r2SCAN predicts that an O atom (bonded to 1 In and 2 Ga; 2.65 Å from the defect) at interstitial H (charge +1; as a hydroxyl; nearest metals Zn at 2.3 Å, Zn at 2.5 Å, Ga at 2.7 Å, Ga at 3.0 Å and In at 3.0 Å) in a-InGaZnO4 (cooling rate 270 K/ps) (remark: not checked against measurements; a learned potential made the glass; without the cell's charged background, about 0.2 eV higher per unit of positive charge; with the core hole its sign may differ) has an O 1s XPS binding energy shift (initial-state approximation) referenced to the mean of all O sites in the defect-free film of -0.01 eV and an O 1s BE shift (initial state only, same atom, defective minus pristine) of 0.07 eV.